Simulation summary

At the HSE03 level, Sb substituting for Mg in orthorhombic MgSiN2 (Pna21) (1 in 8) shows a calculated largest energy gap near the Fermi level of 1.182 eV, a calculated HOMO-LUMO gap of 0.975 eV, a M_tot per cell of 1 μB and a max. atomic spin moment m_s of 0.208 μB. Experimentally, undoped MgSiN2 (Pna21) has a band gap of 5.6 eV (X-ray emission and absorption).
According to LDA, a neutral V_Ge center (next to 2 Ge and 2 Sn) in ordered Sn0.25Ge0.75 (I-42d) (32-atom cell) has a near-Fermi-level density of states (DOS, window half-width ≈ 0.4 eV) of 0.207 states/eV per atom.
According to HSE06, SrLaF5 (P4/mmm) has a calculated E_gap of 7.62 eV.
According to optB86b-vdW, a neutral V_O center in K2LaRuO6 (Fm-3m) (30-atom cell) has a near-Fermi-level density of states (DOS, window half-width ≈ 0.4 eV) of 0.566 states/eV per atom.
At the HISS+SOC level, the (010) ScPb2BiO6 surface (P21/c) (11.7 Å film) shows an ionization energy of 6.93 eV.
According to r2SCAN, a neutral H_i center in Tl2PbZrS4 (C2/c) (32-atom cell) (remark: doubtful) has a M_tot per cell of 0.334 μB and a max. atomic spin moment m_s of 0.099 μB.
At the TASK level, MgAg2GeO4 (I-4) shows an electron effective mass m* of 0.36 m₀.
At the TM level, the (100) surface of Mg2Cd3Te5 (Imm2) (9.2 Å film) shows an electron affinity χ of 3.51 eV.